First-principles data

At the r2SCAN level, N at the O position neighboring Al at the Zr position (N_O–Al_Zr) in m-zirconia (charge state +2, at the O site coordinated by 3 Zr at 2.05–2.16 Å) (remark: such values missed their lab check) shows an initial-state O 1s core-level binding-energy shift relative to the perfect crystal (single atom 1.9 Å from the defect center, lower value of the 2 inequivalent sites at that distance) of 1.76 eV, an initial-state O 1s core-level binding energy shift relative to the pristine crystal for an atom 1.9 Å from the defect center (higher value of 2 inequivalent site types at that distance) of 2.14 eV, a mean initial-state O 1s binding energy shift of 2 atoms at 2.4 Å from the defect centre, relative to the pristine crystal of 0.26 eV, an initial-state O 1s core-level binding-energy shift relative to the perfect crystal (single atom 2.8 Å from the defect center, lower value of the 2 inequivalent sites at that distance) of 0.28 eV, an initial-state O 1s core-level binding energy shift relative to the pristine crystal for an atom 2.8 Å from the defect center (higher value of 2 inequivalent site types at that distance) of 0.37 eV and a mean initial-state O 1s binding energy shift of 2 atoms at 3.1 Å from the defect centre, relative to the pristine crystal of 0.45 eV.

At the r2SCAN level, Ga at the Al position neighboring C at the Al position (Ga_Al–C_Al) in α-alumina in R-3c, no. 167 (q = +1) (remark: such values missed their lab check) shows an initial-state O 1s core-level binding energy shift relative to the pristine crystal for an atom 2.7 Å from the defect center (higher value of 2 inequivalent site types at that distance) of 2.91 eV, an initial-state ΔBE(O 1s) vs. defect-free crystal (single atom at r = 2.8 Å from defect center) of 0.62 eV, an initial-state ΔBE(O 1s) vs. defect-free crystal (single atom at r = 3.1 Å from defect center) of 0.55 eV, an initial-state ΔBE(O 1s) vs. defect-free crystal (single atom at r = 3.2 Å from defect center) of -0.92 eV, an initial-state ΔBE(O 1s) vs. defect-free crystal (single atom at r = 3.3 Å from defect center) of 0.50 eV and an initial-state ΔBE(O 1s) vs. defect-free crystal (single atom at r = 3.6 Å from defect center) of 0.56 eV.

At the r2SCAN level, H at an interstitial site neighboring Hf at the Si position (H_i–Hf_Si) in α-quartz silica (q = -1) (remark: such values missed their lab check) shows an initial-state ΔBE(O 1s) vs. defect-free crystal (single atom at r = 3.0 Å from defect center) of -1.20 eV, an initial-state ΔBE(O 1s) vs. defect-free crystal (single atom at r = 3.2 Å from defect center) of -0.78 eV, an initial-state ΔBE(O 1s) vs. defect-free crystal (single atom at r = 3.5 Å from defect center) of -0.79 eV and an initial-state ΔBE(O 1s) vs. defect-free crystal (single atom at r = 3.7 Å from defect center) of -1.79 eV.

According to r2SCAN, Au at the Zn position (Au_Zn) in zincite (zinc oxide) (q = -1) (remark: such values missed their lab check) has a mean initial-state O 1s binding energy shift of 2 atoms at 2.1 Å from the defect centre, relative to the pristine crystal of -0.21 eV, a mean initial-state O 1s binding energy shift of 2 atoms at 2.7 Å from the defect centre, relative to the pristine crystal of -1.21 eV, an initial-state ΔBE(O 1s) vs. defect-free crystal (single atom at r = 3.0 Å from defect center) of -0.39 eV and an initial-state ΔBE(O 1s) vs. defect-free crystal (single atom at r = 3.1 Å from defect center) of -0.35 eV.

According to r2SCAN, Au at the Hf position (Au_Hf) in monoclinic hafnium oxide (q = -3) (remark: such values missed their lab check) has an initial-state ΔBE(O 1s) vs. defect-free crystal (single atom at r = 2.0 Å from defect center) of -0.30 eV, an initial-state ΔBE(O 1s) vs. defect-free crystal (single atom at r = 2.2 Å from defect center) of -0.39 eV, an initial-state ΔBE(O 1s) vs. defect-free crystal (single atom at r = 2.4 Å from defect center) of -1.12 eV, an initial-state ΔBE(O 1s) vs. defect-free crystal (single atom at r = 2.5 Å from defect center) of -1.20 eV, a mean initial-state O 1s binding energy shift of 2 atoms at 2.8 Å from the defect centre, relative to the pristine crystal of -1.19 eV and an initial-state ΔBE(O 1s) vs. defect-free crystal (single atom at r = 2.9 Å from defect center) of -1.32 eV.

According to r2SCAN, a missing O atom neighboring Al at the Ga position (v_O–Al_Ga) in IGZO in P2/m, no. 10 (row-ordered Ga/Zn, charge state +2, at the O site coordinated to 1 Ga (1.94 Å) and 3 In (2.21–2.23 Å)) (remark: such values missed their lab check) has an initial-state ΔBE(O 1s) vs. defect-free crystal (single atom at r = 1.7 Å from defect center) of 0.25 eV, a mean initial-state O 1s binding energy shift of 2 atoms at 1.9 Å from the defect centre, relative to the pristine crystal of 0.53 eV, an initial-state ΔBE(O 1s) vs. defect-free crystal (single atom at r = 3.0 Å from defect center) of 1.33 eV, an initial-state O 1s core-level binding-energy shift relative to the perfect crystal (single atom 3.7 Å from the defect center, lower value of the 2 inequivalent sites at that distance) of 0.96 eV, an initial-state O 1s core-level binding energy shift relative to the pristine crystal for an atom 3.7 Å from the defect center (higher value of 2 inequivalent site types at that distance) of 1.02 eV and an initial-state ΔBE(O 1s) vs. defect-free crystal (single atom at r = 3.8 Å from defect center) of 0.90 eV.

According to r2SCAN, F on O's site next to F on O's site in HfZrO4 in Pc (polar orthorhombic phase, Hf and Zr in alternate (001) planes, charge -2, on the O site with 2 Zr at 2.04 to 2.16 Å and 1 Hf at 2.13 Å and the O site with 2 Zr at 2.03 to 2.16 Å and 1 Hf at 2.13 Å) (remark: such values missed their lab check) has an initial-state ΔBE(O 1s) vs. defect-free crystal (single atom at r = 3.6 Å from defect center) of -0.20 eV, an initial-state O 1s core-level binding-energy shift relative to the perfect crystal (single atom 3.8 Å from the defect center, lower value of the 2 inequivalent sites at that distance) of -0.46 eV, an initial-state O 1s core-level binding energy shift relative to the pristine crystal for an atom 3.8 Å from the defect center (higher value of 2 inequivalent site types at that distance) of -0.18 eV, an initial-state ΔBE(O 1s) vs. defect-free crystal (single atom at r = 4.0 Å from defect center) of -0.23 eV and an initial-state ΔBE(O 1s) vs. defect-free crystal (single atom at r = 4.4 Å from defect center) of -0.63 eV.

According to r2SCAN, an O self-interstitial neighboring Sn at the In position (O_i–Sn_In) in bixbyite indium oxide (charge state +1, at the In site coordinated by 6 O at 2.13–2.23 Å) (remark: such values missed their lab check) has an initial-state ΔBE(O 1s) vs. defect-free crystal (single atom at r = 1.0 Å from defect center) of 1.98 eV, an initial-state ΔBE(O 1s) vs. defect-free crystal (single atom at r = 2.1 Å from defect center) of 2.32 eV, an O 1s BE shift vs. the defect-free crystal in the initial-state approximation (single atom 2.2 Å from the defect centre, 3rd highest in value of 3 environments at this distance) of 0.60 eV, an initial-state O 1s core-level shift (ΔBE) from pristine bulk for one atom in the shell 2.2 Å from the defect center, ranked 2nd of the shell's 3 site classes by decreasing value of 0.66 eV, an initial-state O 1s ΔBE referenced to the defect-free host (1 atom, distance to defect center 2.2 Å, algebraic maximum over 3 nonequivalent sites at that distance) of 0.76 eV and an initial-state ΔBE(O 1s) vs. defect-free crystal (single atom at r = 2.4 Å from defect center) of 0.92 eV.

According to r2SCAN, F at the O position neighboring C at the O position (F_O–C_O) in beta-gallium oxide (charge state +1, at the O site coordinated by 3 Ga at 1.84–1.94 Å) (remark: such values missed their lab check) has an initial-state ΔBE(O 1s) vs. defect-free crystal (single atom at r = 2.2 Å from defect center) of 0.25 eV, an initial-state ΔBE(O 1s) vs. defect-free crystal (single atom at r = 2.5 Å from defect center) of 0.23 eV, an initial-state ΔBE(O 1s) vs. defect-free crystal (single atom at r = 2.7 Å from defect center) of 0.68 eV, an initial-state ΔBE(O 1s) vs. defect-free crystal (single atom at r = 2.9 Å from defect center) of 2.43 eV, an initial-state ΔBE(O 1s) vs. defect-free crystal (single atom at r = 3.0 Å from defect center) of 0.43 eV and an initial-state ΔBE(O 1s) vs. defect-free crystal (single atom at r = 3.2 Å from defect center) of 0.31 eV.

At the r2SCAN level, Ga at the Sn position (Ga_Sn) in rutile tin dioxide (q = -1) (remark: such values missed their lab check) shows a mean initial-state O 1s binding energy shift of 6 atoms at 2.0 Å from the defect centre, relative to the pristine crystal of -0.73 eV and a mean initial-state O 1s binding energy shift of 4 atoms at 3.6 Å from the defect centre, relative to the pristine crystal of -0.35 eV.

At the r2SCAN level, a titanium–oxygen divacancy (v_Ti–v_O) in rutile (titanium dioxide) (q = -2) (remark: such values missed their lab check) shows an initial-state ΔBE(O 1s) vs. defect-free crystal (single atom at r = 2.1 Å from defect center) of -0.25 eV, a mean initial-state O 1s binding energy shift of 2 atoms at 2.3 Å from the defect centre, relative to the pristine crystal of -0.14 eV, an initial-state ΔBE(O 1s) vs. defect-free crystal (single atom at r = 2.5 Å from defect center) of -0.33 eV, a mean initial-state O 1s binding energy shift of 2 atoms at 2.9 Å from the defect centre, relative to the pristine crystal of 0.05 eV, a mean initial-state O 1s binding energy shift of 2 atoms at 3.0 Å from the defect centre, relative to the pristine crystal of -0.01 eV and an initial-state ΔBE(O 1s) vs. defect-free crystal (single atom at r = 3.1 Å from defect center) of -0.34 eV.

According to r2SCAN, N at the O position (N_O) in rhombohedral lanthanum aluminate in R-3c, no. 167 (q = +3) (remark: such values missed their lab check) has an initial-state ΔBE(O 1s) vs. defect-free crystal (single atom at r = 3.0 Å from defect center) of 0.61 eV, an initial-state O 1s core-level binding-energy shift relative to the perfect crystal (single atom 3.2 Å from the defect center, lower value of the 2 inequivalent sites at that distance) of 0.26 eV, an initial-state O 1s core-level binding energy shift relative to the pristine crystal for an atom 3.2 Å from the defect center (higher value of 2 inequivalent site types at that distance) of 0.57 eV, an initial-state ΔBE(O 1s) vs. defect-free crystal (single atom at r = 3.4 Å from defect center) of 0.76 eV and an initial-state ΔBE(O 1s) vs. defect-free crystal (single atom at r = 4.4 Å from defect center) of 0.57 eV.